Crystal & Case & Functional & Remark & Lowest unoccupied energy level of the slab relative to vacuum after the reaction step and removal of any gaseous product [eV] \\
\hline
(111)-oriented silicon in which every top surface atom carries one H atom & etch step (*Si)SiBr3 + HCl(g) → *SiH + SiBr3Cl(g) (HCl breaking the last Si-Si back bond), 1.15 nm² cell & HSE06-D3(BJ)//r2SCAN+rVV10 & its k-points omit Γ, so the gap may be too wide & -3.42 \\